Within r2SCAN+rVV10, the band of the in-plane vibration of H bonded to three Mo (mixed with the up-and-down vibration of H bonded to three Mo; 4 modes per cell) at the reacting site after the step H2 → H* + H* (H2 dissociates at a bond to H) on clean Mo(110) surface (computational cell 1.1 nm² in area) (remark: such values missed their lab check in r2SCAN+rVV10; the product may have lower forms) is found to have an intensity-weighted mean harmonic frequency of 801 cm⁻¹ and a harmonic wavenumber ν̃ of the deuterated analogue (D instead of H) of 567 cm⁻¹. The band of the scissor of NH2 bonded to two Hf (4 modes per cell) on aminated monoclinic HfO2(001), with 3.8 bridging NH2 and 3.8 bridging OH per nm² (computational cell 1.1 nm² in area) was studied in rev-vdW-DF2 (remark: such values missed their lab check in r2SCAN+rVV10), where its intensity-weighted mean harmonic frequency equals 1520 cm⁻¹. The Hᵢ–Al_Zr complex in monoclinic ZrO₂ (charge 0, C1 symmetry, local vibrational mode: the 2nd highest of 2, a bend or wag of H across its bond to O) was studied in r²SCAN, where its harmonic frequency equals 964 cm⁻¹, its harmonic frequency calculated in the 72-atom host supercell with one k-point equals 959 cm⁻¹ and its harmonic frequency ω with an O atom 0.97 Å away from the defect's H labeled as ¹⁸O instead of ¹⁶O equals 963 cm⁻¹. gaseous AsF3⁺ (doublet, cation of: arsenic trifluoride) was studied in ωB97X-D3(BJ), where its vibrational wavenumber in the harmonic approximation (mode 1 out of 6, lowest first) equals 242 cm⁻¹, its vibrational wavenumber in the harmonic approximation (mode 2 out of 6, lowest first) equals 244 cm⁻¹, its vibrational wavenumber in the harmonic approximation (mode 3 out of 6, lowest first) equals 296 cm⁻¹, its vibrational wavenumber in the harmonic approximation (mode 4 out of 6, lowest first) equals 791 cm⁻¹, its vibrational wavenumber in the harmonic approximation (mode 5 out of 6, lowest first) equals 833 cm⁻¹ and its vibrational wavenumber in the harmonic approximation (mode 6 out of 6, lowest first) equals 834 cm⁻¹. Within PBEsol, the band of the C-C stretch of CH bonded to two C (mixed with the bend of CH bonded to two C; the 3rd highest in wavenumber of 3 such; one mode per cell) at the reacting site after the step aniline → NHPh* + H* (aniline dissociates at a bond to H) on bare Cu(111) (0.9 nm² cell) (remark: such values missed their lab check in r2SCAN+rVV10; the product may have lower forms) is found to have a harmonic vibrational frequency of 1009 cm⁻¹. Within rev-vdW-DF2, the band of the Si-O stretch of OH bonded to Si (one mode per cell) at the reacting site after the step O-H* + Hf(NEtMe)4 → O-Hf(NEtMe)3* + HNEtMe on Si(100)-2×1 saturated with one OH and one H per dimer (OH groups aligned on one side of the row) (computational cell 1.2 nm² in area) (remark: the product may have lower forms) is found to have a harmonic vibrational frequency of 819 cm⁻¹. Within r2SCAN+rVV10, the band of the O-H stretch of weakly hydrogen-bonded OH bonded to Si (one mode per cell) at the reacting site after the step O-H* + SiH3(NiPr2) → O-SiH3* + HNiPr2 on alpha-cristobalite SiO₂ (101) surface carrying 4.9 × 10¹⁴ single silanols/cm² (computational cell 1.6 nm² in area) (remark: such values missed their lab check in r2SCAN+rVV10; the product may have lower forms) is found to have a harmonic vibrational frequency of 3771 cm⁻¹ and a harmonic wavenumber ν̃ of the deuterated analogue (D instead of H) of 2747 cm⁻¹. Within PBEsol, the band of the N-H stretch of hydrogen-bonded NH bonded to two Si (one mode per cell) on amorphous Si3N4 with 4.3 F and 4.3 NH per nm² (computational cell 1.2 nm² in area) (remark: such values missed their lab check in r2SCAN+rVV10; one small patch, and a learned potential made the glass) is found to have a harmonic vibrational frequency of 3415 cm⁻¹. Within r2SCAN+rVV10, the band of the umbrella of SiH3 bonded to Ge (2 modes per cell) at the reacting site after the step Si2H6(g) → SiH3* + SiH3* (at the two atoms of one dimer (bare Ge and bare Ge)) on Ge(001)-2×1 with adsorbed H on all spectator sites (computational cell 2.6 nm² in area) (remark: the product may have lower forms) is found to have an intensity-weighted mean harmonic frequency of 851 cm⁻¹ and a harmonic wavenumber ν̃ of the deuterated analogue (D instead of H) of 630 cm⁻¹. Within r2SCAN+rVV10, the band of the symmetric N-H stretch of weakly hydrogen-bonded NH2 bonded to Al (6 modes per cell) at the reacting site before the step N-H* + MoO2Cl2 → N-MoO2Cl* + HCl on AlN(10-10), with one NH2 on each top Al and one H on each top N (0.9 nm² cell) is found to have an intensity-weighted mean harmonic frequency of 3444 cm⁻¹ and a harmonic wavenumber ν̃ of the deuterated analogue (D instead of H) of 2496 cm⁻¹. Within r²SCAN, the Hᵢ–V_O complex in c-In₂O₃ (charge +1, C1 symmetry, local vibrational mode: the highest of 3) (remark: the H fills the vacancy) is found to have a harmonic frequency of 1064 cm⁻¹ and a harmonic LVM frequency ω after D-for-H substitution at the defect of 771 cm⁻¹. Within PBEsol, the band of the rock of CH3 bonded to N (mixed with the antisymmetric N-C stretch of CH3 bonded to N; the 2nd highest in wavenumber of 4 such; 13 modes per cell) at the reacting site after the step Hf(NMe2)4 → Hf(NMe2)3* + NMe2* on bare Ru(0001) (1.0 nm² cell) (remark: such values missed their lab check in r2SCAN+rVV10; the product may have lower forms) is found to have an intensity-weighted mean harmonic frequency of 1049 cm⁻¹. Within RPBE at r2SCAN's lattice, Zn on Al's site next to interstitial H in α-Al2O3 (space group R-3c) (charge 0, C1 symmetry, local vibrational mode: the 2nd highest of 3, a bend or wag of H across its bond to O) is found to have a harmonic frequency of 1265 cm⁻¹. The Si_Al–O_As complex in AlAs (charge +1, C3v symmetry, local vibrational mode: the highest of 5, 2-fold degenerate) was studied in RPBE at r2SCAN's lattice, where its harmonic frequency calculated in the 64-atom host supercell with one k-point equals 475 cm⁻¹. B on Ga's site next to Zn on Ga's site in wurtzite GaN (space group P63mc) (charge -1, C1 symmetry, local vibrational mode: the 6th highest of 8, in a phonon gap) was studied in r²SCAN (remark: its lab check passed, but had no case like this), where its harmonic frequency equals 466 cm⁻¹ and its harmonic wavenumber ν̃ after ¹¹B → ¹⁰B isotope substitution of the defect boron atom equals 470 cm⁻¹. gaseous CdH2⁻ (doublet, anion of: cadmium dihydride) was studied in ωB97X-D3(BJ) (remark: the ion is at best metastable), where its vibrational wavenumber in the harmonic approximation (mode 1 out of 3, lowest first) equals 304 cm⁻¹, its vibrational wavenumber in the harmonic approximation (mode 2 out of 3, lowest first) equals 1471 cm⁻¹ and its vibrational wavenumber in the harmonic approximation (mode 3 out of 3, lowest first) equals 1493 cm⁻¹. Within ωB97X-D3(BJ), gaseous GaCl2I⁻ (doublet, anion of: dichloroiodogallium) is found to have a vibrational wavenumber in the harmonic approximation (mode 1 out of 6, lowest first) of 78 cm⁻¹, a vibrational wavenumber in the harmonic approximation (mode 2 out of 6, lowest first) of 92 cm⁻¹, a vibrational wavenumber in the harmonic approximation (mode 3 out of 6, lowest first) of 128 cm⁻¹, a vibrational wavenumber in the harmonic approximation (mode 4 out of 6, lowest first) of 209 cm⁻¹, a vibrational wavenumber in the harmonic approximation (mode 5 out of 6, lowest first) of 329 cm⁻¹ and a vibrational wavenumber in the harmonic approximation (mode 6 out of 6, lowest first) of 338 cm⁻¹. Within HSE06 at r2SCAN's lattice, the Oᵢ–Si_Ga complex in ZnGaInO₄ (space group P2/m, #10) (Ga and Zn ordered in rows, charge -1, C1 symmetry, local vibrational mode: the 3rd highest of 4) (remark: its lab check passed, but had no case like this) is found to have a harmonic frequency of 794 cm⁻¹. A vacancy of Ti next to interstitial H in anatase TiO2 (space group I41/amd) (charge -3, C1 symmetry, local vibrational mode: the highest of 2, mainly a stretch of O-H) was studied in HSE06 at r2SCAN's lattice (remark: rough, as the stretch pulls hard on its neighbours), where its harmonic frequency equals 3405 cm⁻¹. Within ωB97X-D3(BJ), gaseous In(NH2)⁺ (doublet, cation of: amidoindium) is found to have a vibrational wavenumber in the harmonic approximation (mode 1 out of 6, lowest first) of 212 cm⁻¹, a vibrational wavenumber in the harmonic approximation (mode 2 out of 6, lowest first) of 391 cm⁻¹, a vibrational wavenumber in the harmonic approximation (mode 3 out of 6, lowest first) of 440 cm⁻¹, a vibrational wavenumber in the harmonic approximation (mode 4 out of 6, lowest first) of 1543 cm⁻¹, a vibrational wavenumber in the harmonic approximation (mode 5 out of 6, lowest first) of 3427 cm⁻¹ and a vibrational wavenumber in the harmonic approximation (mode 6 out of 6, lowest first) of 3517 cm⁻¹. Within RPBE at r2SCAN's lattice, a defect pair of the H interstitial and substitutional vanadium on the Si site in 4H-SiC (4H polytype, charge 0, Cs symmetry, local vibrational mode: the 3rd highest of 3, in a phonon gap) (remark: its lab check passed, but had no case like this) is found to have a harmonic frequency of 637 cm⁻¹.